1. 34.3°[110] (6̄ 6 5)/(1 1̄ 3̄) ATGB in fcc Cu: r2SCAN (remark: not checked against measurements; may depend on the cell's size) excess energy of the grain boundary per unit area 0.79 J/m^2
2. gas-phase reaction BH2I → BH2 + I: a collision-limit estimate on ωB97M(2)//PBE0-D3(BJ) with Lindemann falloff (remark: not checked against measurements) decadic logarithm of the maximum rate coefficient in s⁻¹ at 300 °C in 100 Pa of N₂ -21.2
3. wurtzite-type AlN with erbium substituted on 50% of the cation sites, stress-free, one quasi-random Al24Er24N48 cell, uniform polarization reversal through the layered hexagonal structure: r2SCAN (remark: the same calculation in r2SCAN+rVV10 missed its lab check; real films switch at far lower fields) intrinsic coercive field from the maximum slope of the switching path, forward 14.7 MV/cm, backward intrinsic coercive field (maximum-slope estimate from the switching path) 15.1 MV/cm
4. benzaldehyde adsorbed on bare Mo(110), coverage 0.89 per nm², intact: vdW-DF2 (remark: the same calculation in r2SCAN+rVV10 missed its lab check) E_ads (negative for stable adsorption) -2.08 eV
5. iPrOH adsorbed on bare amorphous InGaZnO4, coverage 0.86 per nm², intact: rev-vdW-DF2//r2SCAN+rVV10 (remark: not checked against measurements; one small patch, and a learned potential made the glass) E_ads (negative for stable adsorption) -1.60 eV
6. pristine Co(0001), Si atom (in SiH; bonded to H, and to 3 Co of the surface) of reacted SiH2I2 (split into SiH (on Co), H (on Co) and 2 × I (on Co)), coverage 1.19 per nm²: RPBE ΔSCF on r2SCAN+rVV10 geometries (remark: its lab check passed, but had no case like this; other products may be lower) Si 2p3/2 core-level binding energy relative to E_F (calibrated against one experimental peak) 99.00 eV
7. zinc blende Si₀.₅Ge₀.₅, substitutional Se on the Si site (Se_{Si}), an ordered alloy, charge 0: r2SCAN (remark: such values missed their lab check; one k-point can split like atoms by about 0.3 eV) mean Ge 2p BE shift vs. defect-free bulk in the initial-state approximation (3 atoms 2.6 Å from the defect centre, lower-valued of 2 groups at this distance) 0.27 eV, Ge 2p BE shift vs. defect-free bulk in the initial-state approximation (single atom 2.6 Å from the defect centre, higher-valued of 2 environments at this distance) 0.47 eV
8. reaction Bi(OH)₂(g) + e⁻ → Bi(OH)(g) + OH⁻(g): CCSD(T)//ωB97X-D3(BJ) (remark: not checked against measurements) 0 K thermochemical threshold energy 0.93 eV
9. the gas-phase dissociative electron attachment e⁻ + TiCpF2 → TiCpF + F⁻: ωB97M-V//ωB97X-D3(BJ) (remark: not checked against measurements) 0 K thermochemical threshold energy 2.77 eV
10. a-SiO₂ with OH:Si = 1:6 (Si₃₆O₇₅H₆ cell), reaction Si-OH + HCl → Si-Cl + H2O of one molecule with one Si-OH bond, at one 1.62 Å bond picked for a low transition state, with the attacked Si bonded to 4 O, and the leaving O to 1 H and 1 Si at an angle of 118° to the bond: PBE0-D3(BJ) on r2SCAN+rVV10 geometries (remark: the same calculation in r2SCAN+rVV10 missed its lab check on reaction energies; the glass is a bond-switching model) final-state energy relative to the free reactant molecule and pristine glass (by-product in the gas phase, negative if exoergic) 0.07 eV
11. the gas-phase dissociation C5F12 → CF3CF2CF2CF2CF2 + F, parent molecule: perfluoropentane: PBE0-D3(BJ)//ωB97X-D3(BJ) (remark: not checked against measurements) energy required to break the bond at T = 0 K 5.11 eV
12. gas-phase dissociation Mo(NtBu)2Cl → Mo(NtBu)2 + Cl: PBE0-D3(BJ)//ωB97X-D3(BJ) (remark: not checked against measurements; a ground state's spin is unsure) energy required to break the bond at T = 0 K 4.75 eV
13. wurtzite-type Al₀.₇₅Sc₀.₂₅N with yttrium substituted on 16.7% of the cation sites, (0001) film at 0% biaxial strain, one quasi-random Al28Sc12Y8N48 cell, single domain: r2SCAN (remark: not checked against measurements) e33 2.45 C m⁻², e31 -0.74 C m⁻², e15 -0.29 C m⁻², e31,eff of a substrate-clamped thin film -2.32 C m⁻²
14. CH₃CO(ads) → CH₃C(ads) + O(ads) on the Ru(101̄1) surface: rev-vdW-DF2 d(C–O) at the transition state for the bond being cleaved 1.89 Å, ν_imag of the transition state (magnitude, slab frozen) 477 cm⁻¹, net charge on the adsorbate at the saddle point (Bader partitioning) -0.90 e, ΔE_ZPE‡ for the forward reaction -0.05 eV
15. amorphous indium gallium zinc oxide with an atomic ratio of In:Ga:Zn = 4:2:3, O atom (bonded to 2 In and 1 Ga; 3.75 Å from the defect) at interstitial H (charge -1; as a hydroxyl; nearest metals Zn at 2.3 Å, Ga at 2.5 Å, Zn at 2.6 Å, In at 2.8 Å and Zn at 2.9 Å): HSE06 on r2SCAN geometries (remark: such values missed their lab check; a learned potential made the glass; it may ionize in a larger cell; metals trap two of the electrons, and in HSE06 such forms are almost never as stable as charge +1; includes a lasting rearrangement of the glass; the sign means little, as η is near 1) ¹⁷O quadrupolar coupling constant C_Q -4.58 MHz
16. Co substituting for Si at the Σ9 (221)[1-10] symmetric tilt grain boundary in fluorite CoSi2, substituting for Si 0.8 Å from the boundary plane, one antisite atom per 1.27 nm²: r2SCAN (remark: not checked against measurements; a lower, rearranged form isn't counted; the antisite atom relaxes over 1 Å off that site) energy change on moving the solute from a substitutional site in bulk CoSi₂ to the segregation site -0.65 eV
17. h-BN [P6₃/mmc, hexagonal], substitutional O on the N site (O_{N}), at the measured lattice, charge 0, spin 1/2, about Cs symmetry, nucleus: B with 2 N at 1.47 Å and 1 O at 1.61 Å, with the most spin: r2SCAN on HSE06 geometries ¹¹B quadrupolar coupling constant C_Q 2.75 MHz, site spin magnetisation (Voronoi-cell integration) 0.608 electrons
18. α-PbO2-type TiO2 with 2 Pb for Ti and 2 O vacancies in 8 formula units, lowest arrangement found, stress-free: LDA (remark: the same calculation in r2SCAN+rVV10 missed its lab check; the rutile cell is probably only metastable; the rutile cell is partly reconstructed; the α-PbO2-type cell is probably only metastable; the α-PbO2-type cell is partly reconstructed; these methods wrongly put other TiO2 phases below rutile; the α-PbO2-type cell's phonons weren't tested) total energy with respect to the rutile phase -34.2 meV per formula unit
19. gas-phase reaction GaCl2(OSiMe3) → GaCl2 + OSiMe3: CCSD(T)//PBE0-D3(BJ) (remark: not checked against measurements) BDE at 298 K 447.8 kJ mol⁻¹
20. freestanding 1T-ZrS₂ monolayer with one K adatom: r2SCAN+rVV10 (remark: a shallow level, mostly set by the cell's size; depends on the cell's size; such values missed their lab check) (+/0) charge transition level above the VBM 1.34 eV, (+/0) charge transition level below the CBM 0.20 eV, charge-state transition energy E(+1/0) on the absolute vacuum scale -5.46 eV
21. amorphous Si3N4 with 4.3 NH2 and 4.3 NH per nm², reaction N-H* + GeCl4 → N-GeCl3* + HCl, 1.16 nm² cell, gas at 10 Pa: transition-state theory on rev-vdW-DF2//r2SCAN+rVV10 (remark: this method missed its lab check on sticking probabilities; its edge-sharing tetrahedra may be unusually reactive; one patch of a glass that a learned potential made; the slab has a lower form) lg of the reactive collision probability at the surface at 250 °C -3.0
22. surface of dried amorphous SiO₂, with exposed Si atoms under strain and 1.4 free OH per square nanometre, C atom (in C2H6Ga; bonded to 3 H and Ga; one of 2 alike) of reacted GaMe3 (split into C2H6Ga (on O) and CH3 (on Si)), coverage 0.69 per nm²: r2SCAN ΔSCF on r2SCAN+rVV10 geometries (remark: its lab check passed, but had no case like this; one small patch, and a learned potential made the glass; the surface is metastable, as it has a lower form; other products may be lower) C 1s core-level binding energy (CLBE, from the surface's pre-adsorption vacuum level, aligned to one measured peak) 289.75 eV
23. the gas-phase dissociative electron attachment e⁻ + SiFCl2I → SiCl2I + F⁻: B2GP-PLYP-D3(BJ)//ωB97X-D3(BJ) (remark: not checked against measurements) 0 K thermochemical threshold energy 3.01 eV
24. otherwise hydrogen-covered silicon (111) surface, reaction GeCl4(g) → GeCl3* + Cl* (dissociative adsorption) at two neighbouring top atoms (bare Si and bare Si), 1.15 nm² cell: rev-vdW-DF2//r2SCAN+rVV10 (remark: r2SCAN+rVV10 missed its lab check on barriers) barrier height referenced to the adsorbed state -0.09 eV, TS energy vs. separated reactants -0.51 eV, reverse barrier height E_b,rev 2.82 eV, overall activation energy, largest rise from any state to a later one 0.00 eV
25. wurtzite Al0.75Sc0.25N with La on 16.7% of the cation sites, (0001) film at -1% biaxial strain, one quasi-random Al28Sc12La8N48 cell: r2SCAN+rVV10 effective coordination number of aluminum 3.9, mean bond length at Al sites 1.916 Å, effective coordination number of lanthanum 4.0, mean bond length at La sites 2.337 Å, effective coordination number of scandium 4.0, mean bond length at Sc sites 2.100 Å
26. first intermediate in the aqueous cleavage of the In-O bond of [In(OH)3-OSi(OH)3]⁻ (a cluster model of a silicate of In) by F⁻, 3 further explicit waters, etchant at 1 mol/L, a path on which the metal first binds the new group; at this point: with the bond whole and a new group other than water on the metal: ωB97M-V/SMD//B3LYP-D4 (remark: continuum solvation is poor at so high a charge) Wiberg bond order between the central In and the leaving O 0.41, charge of the central In in Knizia's intrinsic atomic orbital scheme 1.55 e, net atomic charge of the leaving O from IAO population analysis -1.07 e, Wiberg bond index (WBI) for the new In-F bond 0.34
27. O vacancy in the vicinity of the a-In₂O₃/a-HfO₂ interface, 0.6 Å into the amorphous In2O3 from interface 1: TASK (remark: one site in one model; the glass itself may hold the carrier; a lower structure may be missing; the same calculation in HSE06 missed its lab check) +2/0 CTL referenced to the VBM of amorphous In₂O₃ 1.64 eV
28. an O vacancy near the interface of amorphous Al2O3 on amorphous InGa3Zn2O8, 0.8 Å into the amorphous InGa3Zn2O8 from interface 2, total charge +1, reaction: H in the O vacancy → the vacancy + H on a nearby anion: HSE06 + transition-state theory with a kT/h prefactor (remark: one path at one site in one model; not checked against measurements) log10 of the zero-point-energy-corrected forward reaction frequency in Hz (s⁻¹) at 125 °C -10.8, log10 of the zero-point-energy-corrected forward reaction frequency in Hz (s⁻¹) at 400 °C -0.9, common logarithm of the zero-point-corrected back-reaction rate in s⁻¹ at 125 °C 3.0, common logarithm of the zero-point-corrected back-reaction rate in s⁻¹ at 400 °C 7.3
29. indium gallium oxide (amorphous, 1 In per 1 Ga), Ga atom (with a share of the trapped electrons; neighbours O at 1.88, 1.90 and 1.96 Å; nearest metal Ga at 2.43 Å; 3.1 Å from the defect) at interstitial H (charge -1; as a hydroxyl; nearest metals Ga at 2.4 Å, In at 2.6 Å, Ga at 2.9 Å, Ga at 3.0 Å and Ga at 3.1 Å): LAK ΔSCF on r2SCAN geometries (remark: not checked against measurements; a learned potential made the glass; metals trap two of the electrons, and in HSE06 such forms are almost never as stable as charge +1; includes a lasting rearrangement of the glass; without the cell's charged background, about 0.2 eV higher per unit of positive charge) Ga 2p binding energy relative to the average for gallium in the defect-free film -0.43 eV
30. 4H-SiC(0001̄) with single-bilayer steps and hydrogen passivation everywhere but the reaction site, reaction SiHCl3(g) → SiHCl2* + Cl* (dissociative adsorption; SiHCl2 goes to the C atom and Cl to the Si atom) at an atom of a step's edge and a top atom bonded to it (bare Si and bare C), 2.62 nm² cell: r2SCAN+rVV10 transition-state interatomic distance of the Si–C bond made in the reaction 3.00 Å, transition-state interatomic distance of the Cl–Si bond made in the reaction 2.73 Å, TS bond length of the Si–Cl bond that is cleaved 2.10 Å, lower bound on the imaginary vibrational wavenumber of the transition state 55 cm⁻¹
31. wurtzite Al₀.₇₅Sc₀.₂₅N co-doped with Be on 2.08% of cation sites and O on 2.08% of anion sites, stress-free, one quasi-random Al35Sc12BeN47O cell: PBEsol v_L along c at constant D 8.98 km s⁻¹
32. the gas-phase reaction Ga(SiH3)Cl2 → Ga(SiH3)Cl + Cl: ωB97M-V//PBE0-D3(BJ) (remark: not checked against measurements) BDE at 298 K 416.0 kJ mol⁻¹, ΔG_rxn at 298 K and 1 bar 377 kJ mol⁻¹, ΔG_rxn at 500 K and 1 bar 350 kJ mol⁻¹, ΔG_rxn at 700 K and 1 bar 323 kJ mol⁻¹